Simulation summary

formula & symmetry & case & method & remark & result \\
\hline
the gas-phase abstraction SiH3CH3 + OH → SiH3CH2 + H2O & - & - & transition-state theory with Eckart tunneling on PBE0-D3(BJ)//ωB97X-D3(BJ) & - & decadic logarithm of the reaction rate constant in cm³ per molecule per second at 100 °C in the high-pressure limit -10.6; decadic logarithm of the reaction rate constant in cm³ per molecule per second at 200 °C in the high-pressure limit -10.8; decadic logarithm of the reaction rate constant in cm³ per molecule per second at 300 °C in the high-pressure limit -10.9; decadic logarithm of the reaction rate constant in cm³ per molecule per second at 400 °C in the high-pressure limit -10.9 \\
one Re atom on free-standing monolayer 1H-MoS2 with one S vacancy in the upper face & - & - & rev-vdW-DF2 on r²SCAN+rVV10 geometries & not checked against measurements; from below, a trap on the path costs more to leave; assumes that the spin changes freely & through-sheet diffusion barrier from above, starting at the landing site 3.14 eV; ΔE‡ for upward passage through the sheet, relative to the landing site on the lower face 0.72 eV \\
RhSi & Pnma & jump of one host Si atom into a neighboring Si vacancy, 3.71 Å jump with fractional vector -0.5, 0, -0.39 & RPBE + a wind-force scattering model & the same calculation in r2SCAN missed its lab check; may be far off, as the crystal has few carriers; the calculated sign isn't robust; its sign is often wrong in transition metals & wind effective valence times resistivity, K, with the current parallel to the atomic jump (negative sign for a wind force along the electron flow) -128 μΩ·cm \\
ordered In0.125Al0.875N & Cm & C at the In position (C_In), alloy with an ordered atomic arrangement & DD-RSH-CAM & - & nearest-neighbor C-N distance (charge state +1) 1.56 Å; off-centre displacement of the C atom at charge +1 0.03 Å; nearest-neighbor C-N distance (charge state 0) 1.47 Å; off-centre displacement of the C atom at charge 0 0.66 Å; nearest-neighbor C-N distance (charge state -1) 1.57 Å; off-centre displacement of the C atom at charge -1 0.96 Å \\
non-crystalline In–Ga–Zn oxide with [In]:[Ga]:[Zn] = 2:1:1 & - & O atom (of those within 4 Å) whose 1s level changes most at interstitial H (charge -1) & HSE06 on r²SCAN geometries & such values missed their lab check; a learned potential made the glass; some sites include a lasting rearrangement of the glass; most sites probably have a lower form & ¹⁷O NMR quadrupolar coupling magnitude abs(C_Q), averaged over the 3 sites with 2 O–In and 2 O–Zn bonds each 2.91 MHz; size of the quadrupole coupling C_Q of ¹⁷O (mean over the 3 sites where it's bonded to 1 In, 1 Ga and 1 Zn) 4.55 MHz \\
Si & - & substitutional Na (Na_Si) & HSE06 hybrid DFT & a charge may not be stable & trap level Et − Ev (0/−1) 0.87 eV; trap depth Ec − Et (0/−1) 0.27 eV; trap level Et − Ev (−1/−2) 1.04 eV; trap depth Ec − Et (−1/−2) 0.10 eV \\
TiP-type HfP & - & r²SCAN geometry & r²SCAN with spin–orbit coupling & - & average carrier speed at the Fermi level 5.47 ×10⁵ m/s \\
gas-phase reaction Al(dmap)Cl2 → Al(CH3)Cl2 + CH3N(CH3)CH2CHO & - & dmap: 1-dimethylamino-2-propoxide & rev-vdW-DF2//PBE0-D3(BJ) & the same calculation in ωB97M-V missed its lab check on main-group barriers; the saddle lies below the separated products & activation enthalpy ΔH‡ at 298 K, one step 260.2 kJ/mol \\
one Fe atom on free-standing monolayer 1T-SnS2 with two S vacancies, one in each face and as close as they can be & - & - & RPBE on r²SCAN+rVV10 geometries & the same calculation in r2SCAN+rVV10 missed its lab check; a lower state that displaces an atom of the sheet isn't counted & binding energy at the global-minimum site with respect to the free atom, positive if bound 3.59 eV; most favorable site energy, adatom on the perfect sheet as reference -0.44 eV \\
non-crystalline In–Ga–Zn oxide with [In]:[Ga]:[Zn] = 1:2:1 & - & O atom (bonded to 1 In and 2 Ga at 1.83 to 2.13 Å), defect-free quenched configuration #3 & r²SCAN with semicore states & such values missed their lab check; a learned potential made the glass & ¹⁷O quadrupolar coupling constant C_Q 3.45 MHz \\
random zinc-blende Al0.75In0.25As alloy & - & - & r2SCAN meta-GGA & - & a-axis lattice constant 5.782 Å; ⟨d(Al-As)⟩ 2.468 Å; ⟨d(As-In)⟩ 2.618 Å \\
O-vacancy center near the interface of a nitrided SiO2 gate dielectric on polar-oriented 4H-SiC & - & 2.3 Å into the amorphous SiO2 from interface 2, the C face, (000-1), of 4H-SiC against nitrided SiO2, at a site bonded to 2 Si, Fermi level at the VBM of 4H-SiC, against O2 molecules & r2SCAN meta-GGA & one site in one model; not converged with the cell's size; not checked against measurements & ΔEf, charge state +2 4.52 eV \\
Cr (single atom) / free-standing pristine 1L 1H-MoTe2 & - & - & HSE06+rVV10 on r²SCAN+rVV10 geometries & not checked against measurements; the top is a crossing of two electronic states; a trap on the path costs more to leave; assumes that the spin changes freely & barrier to cross the sheet from its landing position 1.40 eV \\
a parallel bilayer of H-MoTe2 midway between AbA BcB and AbA CaC stacking & - & sites lettered from the bottom, anions in capitals, doped by two symmetric gates, carriers at 300 K, atoms held fixed & rev-vdW-DF2 with spin-orbit coupling & not checked against measurements & electronic free energy relative to AbA BcB stacking at an electron density of 3×10¹³ cm⁻² 22.40 meV per unit cell \\
gaseous Mo(CO)(NO) & - & name: carbonyl(nitrosyl)molybdenum & ωB97X-D3(BJ) & a ground state's spin is unsure & E_ZPE 0.428 eV; minimum harmonic frequency ω_min 101 cm-1; maximum harmonic vibrational wavenumber 2036 cm-1 \\
amorphous In-Zn oxide (In:Zn = 5:1) & - & O atom (bonded to 4 In; 3.20 Å from the defect) at interstitial H (charge +1; as a hydroxyl; nearest metals In at 2.5 Å, In at 2.7 Å, In at 2.8 Å, In at 2.8 Å and In at 2.9 Å) & r2SCAN meta-GGA & not checked against measurements; a learned potential made the glass; without the cell's charged background, about 0.2 eV higher per unit of positive charge; with the core hole its sign may differ & initial-state ΔBE(O 1s) vs. the O mean in the defect-free film 0.10 eV; initial-state ΔBE(O 1s) vs. the same atom without the defect 0.15 eV \\
charge-compensated Gd/Si co-doped polar orthorhombic ZrO2 (Pca2_1) with Gd on 12.5% and Si on 6.25% of cation sites and vacancies on 3.12% of O sites & - & fully relaxed, one Zr26Gd4Si2O62 special quasirandom structure (SQS), single-domain, x_1 along the long axis and x_3 along P, with P referenced to fluorite & r²SCAN+rVV10 & not checked against measurements; the polar phase is strongly distorted & 31 component of the piezoelectric strain tensor d 8.6 pm/V; 32 component of the piezoelectric strain tensor d -3.3 pm/V; 15 component of the piezoelectric strain tensor d 3.1 pm/V; 24 component of the piezoelectric strain tensor d 15.8 pm/V \\
non-crystalline In–Ga–Zn oxide with [In]:[Ga]:[Zn] = 2:2:1 & - & O atom (bonded to 3 In and 1 Zn; 3.16 Å from the defect) at interstitial H (charge +1; as a hydroxyl; nearest metals Ga at 2.4 Å, In at 2.6 Å, In at 2.7 Å, In at 3.0 Å and Ga at 3.3 Å) & HSE06 on r²SCAN geometries & such values missed their lab check; a learned potential made the glass; includes a lasting rearrangement of the glass & ¹⁷O quadrupolar coupling constant C_Q -3.04 MHz \\
dissociative attachment process e + RuOBr4 → Br⁻ + RuOBr3 in the gas phase & - & - & ωB97M-V//ωB97X-D3(BJ) & not checked against measurements & thermodynamic threshold energy at 0 K -2.32 eV \\
the reaction AlF2I* → AlF2* + I* on Al/Ir-terminated IrAl(110) & - & - & r²SCAN+rVV10//rev-vdW-DF2 & the same calculation in rev-vdW-DF2 missed its lab check; DFT didn't follow the whole path & TS energy vs. gas-phase reactant -2.94 eV \\
gallium nitride GaN & - & Si at the N position (Si_N), spin magnetic moments of 1 and 0 μB in charge states +4 and +3, respectively, metastable in charge state +4 & r2SCAN meta-GGA & it has rearranged away from the named sites; one charge is never the lowest (negative U); the same atoms are lower as another defect; an unsure charge correction; such energies were too low in their lab check & vertical emission energy for radiative capture of an electron by the defect in charge state +4 1.60 eV; E_abs for hole photoemission to the valence band from q = +4 (vertical) 0.76 eV \\
Al/Ni-terminated NiAl(110) with an adlayer of H atoms & - & 0.94 nm² surface supercell & optB88-vdW//rev-vdW-DF2 & not checked against measurements & mean formation energy per adsorbate at 1.1 per nm², against H2(g) -0.25 eV; mean formation energy per adsorbate at 4.3 per nm², against H2(g) -0.25 eV; mean formation energy per adsorbate at 6.4 per nm², against H2(g) -0.21 eV; mean formation energy per adsorbate at 8.5 per nm², against H2(g) -0.18 eV; mean formation energy per adsorbate at 10.7 per nm², against H2(g) -0.17 eV; mean formation energy per adsorbate at 12.8 per nm², against H2(g) -0.14 eV \\
InGaZnO4 quenched into the amorphous state at 270 K ps⁻¹ & - & In atom (with a share of the trapped electrons; neighbours O at 2.09, 2.14, 2.15 and 2.44 Å; nearest metal In at 2.86 Å; 2.17 Å from the defect) at an O vacancy (charge 0; the missing O was bonded to 2 In and 1 Ga; nearest metals In at 1.0 Å, In at 2.2 Å, Ga at 2.9 Å, Ga at 3.4 Å and Zn at 3.7 Å) & r2SCAN meta-GGA & such values missed their lab check, which had only other elements; a learned potential made the glass; the structure isn't a minimum in HSE06 & ¹¹⁵In quadrupolar coupling constant C_Q -184 MHz; EFG asymmetry parameter η 0.68 \\
a-InGaO (In:Ga = 3:1) & - & O atom (bonded to 4 In; 3.62 Å from the defect) at an O vacancy holding two H (charge 0; as two H on metals; the missing O was bonded to 2 In and 2 Ga; nearest metals Ga at 2.1 Å, In at 2.1 Å, Ga at 2.2 Å, In at 2.5 Å and Ga at 3.3 Å) & LAK on r²SCAN geometries & such values missed their lab check; a learned potential made the glass & ¹⁷O quadrupolar coupling constant C_Q -1.64 MHz \\
tetragonal (P42/nmc) HfO2 with Al on 6.25% of the cation sites and compensating vacancies on 1.56% of the O sites & - & clamped to the polar phase's (111) plane at +3% biaxial strain, in its own lowest orientation, one quasi-random Hf30Al2O63 cell & r²SCAN+rVV10 & not checked against measurements; the tetragonal cell is distorted, and is tetragonal only on average & mean electronic dielectric constant 4.56 \\
clean tungsten (110) surface & - & dicarbonyl(methylcyclopentadienyl)(nitrosyl)molybdenum adsorbed on a full inhibitor layer of acetic acid (bound by AcOH → C2H3O2* + ½ H2; 7.4 per nm²), less one molecule per cell,, 1.48 nm² surface unit cell & optB88-vdW//r²SCAN+rVV10 & not checked against measurements & molecular ΔE_ads (negative for binding) -0.62 eV \\
layered h-AlN (constrained flat) doped with 4.17 cat.% Mg and with O on 4.17% of the anion sites & - & cell and ions relaxed to zero stress, single Al46Mg2N46O2 SQS cell & r2SCAN meta-GGA & the same calculation in HSE06 missed its lab check & calculated band gap (counting any defect levels) 3.9 eV \\
an extra Cu atom in borosilicate glass with four B to 15 Si & - & charge +1, mean over cells & r²SCAN+rVV10 on r²SCAN geometries & not checked against measurements; the glass is a bond-switching model & migration barrier over 10 Å from the lowest-energy site 0.69 eV \\
gas-phase dissociation 4-MeC6H4NH2 → C7H7 (SMILES Cc1cc[c]cc1) + NH2 & - & parent molecule: 4-methylaniline & CCSD(T)//ωB97X-D3(BJ) & not checked against measurements & 0 K bond dissociation energy 4.40 eV \\
intermetallic Li2Ga & Cmcm & r2SCAN-relaxed structure, c < a < b & r²SCAN with spin–orbit coupling + Boltzmann transport with a constant mean free path & the same calculation in r2SCAN missed its lab check & apparent charge-carrier density from the modulus of the mean Hall constant at 295 K 4.71 ×10²² cm⁻³; μ_Hall/ℓ (T = 295 K, MFP ℓ in nm) 0.843 cm²/Vs \\
dissociation of GaCl3(OH2) into GaCl2(OH2) and Cl in the gas phase & - & - & r²SCAN-D4//ωB97X-D3(BJ) & not checked against measurements & 0 K bond dissociation energy 4.26 eV \\
gaseous MoI4 & - & name: molybdenum tetraiodide & ωB97M-V without VV10//ωB97X-D3(BJ) & - & permanent dipole moment 0.00 D \\